Simulation summary

Crystal	Symmetry	Case	Theory	Remark	Surface energy γ [J/m^2]
TlSe-type InGaTe2	-	(321)-oriented surface	r²SCAN+rVV10	-	0.35
CeNiGe3	I4mm	(110)-oriented surface	LDA	-	1.27
LiBi3O3SICl	P21/m	(115)-oriented surface	r²SCAN+rVV10	-	0.52
Fe2Cr4O15	C2	(111) surface	r²SCAN+U+rVV10	-	0.44
strontium nickelate	Pnma	(012)-oriented surface, spin-paired calculation	r2SCAN	-	1.36
TlAg2Zn2(AsO4)3	I41/acd	(101)-oriented surface	r2SCAN	perhaps lowered by a distortion	0.81
La7ThTa7SiO32	P1	(001)-oriented surface	r2SCAN	-	1.10
Cu6As	P63/m	(0001) surface	r2SCAN	-	1.11
BaPtAl	P-6m2	(10-13)-oriented surface	r2SCAN	-	0.67
inverse spinel magnesium indium oxide	P4122	(210)-oriented surface	r2SCAN	-	1.41
In2Bi	P63/mmc	(10-12) surface	r²SCAN+rVV10	-	0.48
Ba2Bi12Te21	R-3	(0001) surface	r²SCAN+rVV10	-	0.16